Compound, Space group, Case, Functional, Remark, Result
silver hydrogen fluoride (AgHF2), "P6_3/mmc, no. 194", +0.8% equibiaxial strain in (0001), MACE-MPA-0 (machine-learned potential), -, energy relative to the unstrained structure 0.143 meV per atom; direction-averaged in-plane stress σ_ip (positive for tension) 0.191 GPa
PtTiSi, "P6_3mc, no. 186", -, HSEsol, -, computed band gap E_g 0.0 eV
GaCrAg2O4, "C2/m, no. 12", -, PBEsol, -, cell volume per atom 12 Å3/atom
MnZnCd2In3, C2/m, -, r2SCAN, -, mean distance between the manganese site and the 12 closest atoms 3.021 angstrom
Sn3GaPt2Ca2, "Cm, no. 8", under 0.5 GPa pressure, r2SCAN, -, average DOS within approximately ±0.2 eV of the Fermi level 0.296 states/eV per atom
TaW2Co, Fm-3m, -, r2SCAN, not the ground state, cell volume per atom 15 Å3/atom
alpha-PbO2-type magnesium hydride, -, "ε_[010] = -0.8%, uniaxial", vdW-DF-cx, -, direction-averaged hole mass m_h (harmonic mean) 1.143 m₀
C14H12O8S4, "P-1, no. 2", "ε_[100] = +3.6%, uniaxial", HSE06+D3(BJ), -, computed E_g (direct) 1.697 eV
Rb2TeO2F4, "I4/m, no. 87", -, PBEsol, -, cell volume per atom 18 Å3/atom
Ni2Sc2Ge3, "Cmcm, no. 63", -1.5% equibiaxial strain in (001), PBEsol, -, cell volume per atom 15 Å3/atom
Bi2GaZr2Hf4, "Amm2, no. 38", -, HISS, -, computed band gap E_g 0.0 eV
silicon diselenide (SiSe2), "I4/mcm, no. 140", -, HSEsol, -, electron effective mass 0.75 m₀